First-principles data

r2SCAN ΔSCF run on zinc-blende boron nitride, C_{N}-Be_{B} associate, charge 0, atom: Be with 3 N at 1.59 Å and 1 C at 2.04 Å, part of the defect (remark: such values missed their lab check, which had only other elements; functionals differ on Be's initial-state shifts) finished: initial-state contribution to the Be 1s core-level shift relative to substitutional Be on the B site in charge state -1 = 1.74 eV
r2SCAN molecular dynamics run on SiO₂ (silicon dioxide), O primary knock-on atom (PKA), alpha-quartz phase, 2 bonds to silicon, simulation cell of 180 atoms at 0 K, initial velocity roughly 3° from [10-10] and 28° from head-on to a bonded neighbour, Si atom 1.4 Å forward along that line and 0.8 Å off it, one run with recoil energy 35.7 eV finished: distance between the recoiling atom and its original site 2.71 fs into the recoil = 0.54 angstrom, distance between the recoiling atom and its original site 3.83 fs into the recoil = 0.72 angstrom, distance between the recoiling atom and its original site 5.74 fs into the recoil = 0.95 angstrom, distance between the recoiling atom and its original site 8.84 fs into the recoil = 1.28 angstrom, distance between the recoiling atom and its original site 12.82 fs into the recoil = 1.69 angstrom, distance between the recoiling atom and its original site 18.37 fs into the recoil = 2.20 angstrom
rev-vdW-DF2 run on reaction CH3OH* → CH3* + OH* on Ru(10-15) precovered with 2.2 tmm per nm², 1.35 nm² cell, tmm: trimethylenemethane (remark: this method missed its lab check on clean surfaces' barriers; the layer has a lower arrangement that the search missed; counts from the reactant's rearranged layer; the search may have missed a lower arrangement of the layer) finished: TS energy vs. gas-phase reactant = 0.61 eV, difference in gas-referenced transition-state energy between the covered and clean surfaces (covered − clean) = 0.45 eV
DFT-HSE06 run on GaP (gallium(III) phosphide), Zn_{Ga}-Cd_{Ga} associate, charge -1, spin 1/2, about Cs symmetry, nucleus: P with 3 Ga at 2.34 to 2.36 Å and 1 Zn at 2.39 Å, 3.69 Å from the atom with the most spin (remark: the isotropic part lacks core polarization) finished: weakest principal phosphorus-31 hyperfine coupling = 42.5 MHz, middle principal phosphorus-31 HFC value by magnitude = 44.3 MHz, largest-magnitude eigenvalue of A(³¹P) = 184 MHz